Relaxed structures from a DFT study of Ga on Sn's site next to N on O's site in SnO2 (P42/mnm)

They can include metastable forms, forms that only their symmetry keeps from distorting, and reference structures, such as a clean host or a free molecule. Many lattices were held, and may come from another functional. Learned potentials proposed many of the starting structures, and made any amorphous part.

A supercell with the defect (1 Ga, 1 N, 47 O and 23 Sn atoms, charge +4), relaxed in r2SCAN:
72
Lattice="0 0 -9.602 -9.5191 0 3.2007 4.7596 9.5191 0" pbc="T T T"
Sn -2.544 2.547 -8.005
O 0.915 3.761 -8.035
O -0.915 5.619 -7.969
Sn 2.271 7.127 -7.988
O 0.863 8.594 -8.012
O -1.398 3.204 -6.462
O 3.265 8.171 -6.472
Sn -4.752 0.013 -6.411
O -3.227 1.417 -6.449
O -6.303 3.238 -6.411
Sn -4.849 4.731 -6.37
Sn 0.05 4.71 -6.405
O 1.455 6.218 -6.368
O -3.465 6.4 -6.381
Ga -4.549 8.016 -6.39
O -1.437 8.049 -6.393
O -5.717 0.933 -4.828
O -0.84 0.875 -4.785
Sn -2.32 2.34 -4.806
O -3.838 3.818 -4.829
O 0.901 3.77 -4.808
O -0.943 5.589 -4.826
O -5.702 5.734 -4.812
Sn 2.38 7.222 -4.798
O -3.806 8.604 -4.807
O 0.917 8.638 -4.801
Sn -7.091 2.416 -4.738
Sn -2.238 7.129 -4.749
O -8.104 1.428 -3.254
Sn -4.753 0.029 -3.197
O -3.241 1.432 -3.176
O -1.434 3.246 -3.166
O -6.224 3.356 -3.186
Sn 0.026 4.72 -3.212
Sn -4.756 4.819 -3.218
O -3.264 6.221 -3.223
O 1.459 6.213 -3.237
O -1.427 8.086 -3.169
O 3.288 8.151 -3.13
Sn -4.635 9.375 -3.126
O -5.652 0.988 -1.609
Sn -7.139 2.378 -1.623
Sn -2.52 2.504 -1.594
O 0.913 3.773 -1.595
O -3.909 3.922 -1.583
O -0.89 5.638 -1.619
O -5.651 5.831 -1.637
Sn -2.318 7.071 -1.597
Sn 2.265 7.139 -1.608
O -3.777 8.5 -1.559
O 0.903 8.628 -1.595
O -0.622 1.156 -1.316
N -0.117 1.285 -0.156
O -6.227 3.4 -0.067
Sn -4.769 0.025 -0.007
O -8.023 1.417 -0.011
O -3.248 1.451 0.024
O -1.516 3.346 0.019
Sn 0.003 4.743 -0.006
Sn -4.832 4.915 -0.008
O -3.241 6.19 0.025
O 1.412 6.193 0.007
O -1.42 8.068 -0.031
O 3.184 8.098 0.018
Sn -4.649 9.439 0.011
Sn -7.069 2.45 1.481
O -5.701 0.957 1.609
O -3.965 3.913 1.606
Sn -2.241 7.13 1.558
O -3.785 8.537 1.616
O -5.716 5.767 1.654
O -8.384 1.428 3.059

A supercell with the defect (1 Ga, 1 N, 47 O and 23 Sn atoms, charge +4), relaxed in HSE06:
72
Lattice="0 0 -9.602 -9.5191 0 3.2007 4.7596 9.5191 0" pbc="T T T"
Sn -2.56 2.564 -8.005
O 0.916 3.763 -8.031
O -0.913 5.618 -7.97
Sn 2.269 7.127 -7.985
O 0.871 8.605 -8.009
O -3.235 1.43 -6.45
O -1.41 3.208 -6.463
O 3.273 8.162 -6.465
Sn -4.755 0.016 -6.411
O -6.31 3.229 -6.41
Sn -4.859 4.732 -6.367
Sn 0.048 4.709 -6.404
O 1.452 6.223 -6.371
O -3.467 6.403 -6.378
Ga -4.541 8.015 -6.387
O -1.443 8.047 -6.395
O -5.719 0.932 -4.827
O -0.837 0.868 -4.786
Sn -2.322 2.339 -4.806
O -3.846 3.823 -4.83
O 0.903 3.773 -4.808
O -0.934 5.593 -4.826
O -5.711 5.722 -4.809
Sn 2.375 7.22 -4.798
O -3.814 8.587 -4.796
O 0.918 8.645 -4.802
Sn -7.086 2.419 -4.729
Sn -2.235 7.125 -4.748
O -8.104 1.425 -3.255
Sn -4.75 0.029 -3.196
O -3.245 1.443 -3.174
O -1.443 3.25 -3.17
O -6.223 3.349 -3.181
Sn 0.027 4.718 -3.213
Sn -4.757 4.823 -3.219
O -3.258 6.221 -3.219
O 1.457 6.218 -3.235
O -1.421 8.078 -3.172
O 3.292 8.145 -3.134
Sn -4.626 9.363 -3.116
O -5.658 0.976 -1.61
Sn -7.14 2.374 -1.622
Sn -2.527 2.519 -1.594
O 0.918 3.779 -1.597
O -3.915 3.93 -1.585
O -0.886 5.632 -1.62
O -5.66 5.824 -1.637
Sn -2.308 7.067 -1.596
Sn 2.265 7.136 -1.607
O -3.764 8.502 -1.556
O 0.911 8.634 -1.593
O -0.613 1.164 -1.314
N -0.105 1.285 -0.172
O -6.223 3.39 -0.068
Sn -4.765 0.025 -0.007
O -8.026 1.418 -0.011
O -3.254 1.467 0.023
O -1.528 3.353 0.02
Sn 0.005 4.741 -0.005
Sn -4.836 4.92 -0.01
O -3.243 6.194 0.022
O 1.407 6.198 0.009
O -1.414 8.06 -0.028
O 3.197 8.066 0.019
Sn -4.644 9.431 0.006
Sn -7.067 2.451 1.476
O -5.702 0.955 1.605
O -3.974 3.926 1.61
O -5.726 5.754 1.65
Sn -2.24 7.126 1.556
O -3.794 8.523 1.611
O -8.388 1.428 3.048

A supercell with the defect (1 Ga, 1 N, 47 O and 23 Sn atoms, charge +4), relaxed in PBEsol:
72
Lattice="0 0 -9.602 -9.5191 0 3.2007 4.7596 9.5191 0" pbc="T T T"
Sn -2.54 2.541 -8.006
O 0.906 3.757 -8.035
O -0.91 5.624 -7.969
Sn 2.271 7.125 -7.988
O 0.848 8.581 -8.015
O -8.382 1.429 -6.539
O -1.397 3.205 -6.463
O 3.251 8.183 -6.474
Sn -4.747 0.014 -6.411
O -3.208 1.402 -6.449
O -6.311 3.245 -6.411
Sn -4.844 4.728 -6.369
Sn 0.053 4.712 -6.405
O 1.466 6.213 -6.365
O -3.462 6.4 -6.381
Ga -4.561 8.006 -6.389
O -1.441 8.057 -6.393
O -5.709 0.938 -4.829
O -0.828 0.878 -4.786
Sn -2.314 2.339 -4.806
O -3.842 3.808 -4.827
O 0.886 3.757 -4.808
O -0.94 5.59 -4.826
O -5.687 5.746 -4.813
Sn -2.238 7.134 -4.75
Sn 2.387 7.227 -4.798
O -3.808 8.611 -4.819
O 0.907 8.629 -4.8
Sn -7.094 2.414 -4.741
O -8.1 1.424 -3.255
Sn -4.753 0.031 -3.198
O -3.227 1.418 -3.18
O -1.437 3.246 -3.164
O -6.237 3.366 -3.188
Sn 0.027 4.72 -3.212
Sn -4.754 4.817 -3.219
O -3.256 6.215 -3.224
O 1.473 6.204 -3.24
O -1.441 8.099 -3.166
O 3.279 8.159 -3.126
Sn -4.634 9.371 -3.129
O -5.634 1.006 -1.61
Sn -7.141 2.376 -1.625
Sn -2.523 2.497 -1.595
O 0.904 3.765 -1.595
O -3.92 3.913 -1.582
O -0.878 5.646 -1.62
O -5.634 5.844 -1.639
Sn -2.32 7.069 -1.597
Sn 2.264 7.137 -1.607
O -3.791 8.487 -1.557
O 0.892 8.622 -1.595
O -0.622 1.158 -1.32
N -0.122 1.299 -0.155
O -6.241 3.412 -0.07
Sn -4.771 0.027 -0.007
O -8.011 1.408 -0.012
O -3.231 1.434 0.025
O -1.518 3.346 0.017
Sn 0.003 4.743 -0.005
Sn -4.832 4.919 -0.007
O -3.226 6.177 0.027
O 1.424 6.183 0.007
O -1.435 8.081 -0.034
O 3.174 8.116 0.018
Sn -4.649 9.439 0.015
Sn -7.068 2.451 1.481
O -5.691 0.965 1.61
O -3.976 3.899 1.603
Sn -2.24 7.136 1.559
O -3.789 8.541 1.627
O -5.699 5.781 1.658

A supercell with the defect (1 Ga, 1 N, 47 O and 23 Sn atoms, charge +4), relaxed in RPBE:
72
Lattice="0 0 -9.602 -9.5191 0 3.2007 4.7596 9.5191 0" pbc="T T T"
Sn -2.522 2.518 -8.01
O 0.876 3.725 -8.039
O -0.88 5.658 -7.969
Sn 2.272 7.125 -7.992
O 0.807 8.537 -8.019
O -8.363 1.388 -6.513
O -3.159 1.355 -6.453
O -1.406 3.224 -6.466
O 3.221 8.221 -6.483
Sn -4.736 0.014 -6.411
O -6.328 3.275 -6.41
Sn -4.828 4.719 -6.373
Sn 0.059 4.714 -6.406
O 1.503 6.182 -6.362
O -3.431 6.371 -6.385
Ga -4.582 7.969 -6.394
O -1.46 8.093 -6.392
O -0.806 0.905 -4.785
O -5.679 0.971 -4.833
Sn -2.305 2.34 -4.806
O 0.857 3.727 -4.807
O -3.853 3.776 -4.825
O -0.924 5.614 -4.828
O -5.648 5.785 -4.823
Sn -2.235 7.148 -4.752
Sn 2.399 7.229 -4.797
O -3.818 8.61 -4.827
O 0.879 8.588 -4.797
Sn -7.098 2.413 -4.746
O -8.087 1.41 -3.256
Sn -4.752 0.034 -3.2
O -3.187 1.377 -3.179
O -1.45 3.266 -3.158
O -6.267 3.404 -3.195
Sn 0.029 4.724 -3.213
Sn -4.75 4.816 -3.222
O -3.227 6.184 -3.229
O 1.507 6.173 -3.243
O -1.479 8.144 -3.163
O 3.255 8.192 -3.121
Sn -4.645 9.38 -3.141
O -5.595 1.055 -1.611
Sn -7.14 2.382 -1.626
Sn -2.522 2.482 -1.593
O 0.879 3.736 -1.593
O -3.947 3.873 -1.583
O -0.843 5.692 -1.622
O -5.595 5.878 -1.64
Sn -2.327 7.073 -1.599
Sn 2.263 7.138 -1.606
O -3.834 8.455 -1.564
O 0.855 8.586 -1.596
O -0.617 1.155 -1.292
N -0.114 1.297 -0.122
O -6.274 3.452 -0.069
Sn -4.772 0.032 -0.008
O -7.989 1.386 -0.01
O -3.184 1.381 0.028
O -1.55 3.38 0.012
Sn -0.001 4.743 -0.008
Sn -4.824 4.917 -0.006
O -3.194 6.144 0.031
O 1.465 6.143 0.005
O -1.475 8.127 -0.041
O 3.149 8.169 0.019
Sn -4.651 9.44 0.017
Sn -7.067 2.454 1.483
O -5.66 0.999 1.614
O -3.997 3.848 1.597
Sn -2.233 7.147 1.559
O -3.797 8.532 1.626
O -5.658 5.821 1.664
